Computed values

1. BiRuO<sub>5</sub> (P1): r²SCAN+rVV10 theoretical density 5.87 g/cm^3, energy above the convex hull of competing phases 159 meV per atom, cohesive energy 4.28 eV per atom
2. ilmenite-type CuVO3 (R-3): HSE06 hybrid DFT cell volume per atom 10.2 Å³/atom
3. Y2CuAl3 (R-3m), spin-orbit: if heavy: r2SCAN meta-GGA logarithmic moment ω<sub>log</sub> of the Eliashberg spectral function at the r2SCAN level, after any spin-orbit correction 18.5 meV, intrinsic London penetration depth from r²SCAN, with any correction for spin-orbit coupling 50 nm, ξ<sub>0</sub> (clean limit, r2SCAN + any SOC correction) 2813 nm, λ<sub>ep</sub>⟨(ħω)²⟩ in r²SCAN, including any correction for spin–orbit coupling 177 meV²
4. SrSn<sub>3</sub>S<sub>4</sub> (R-3m): r²SCAN+rVV10 calculated minimum direct energy gap 0.32 eV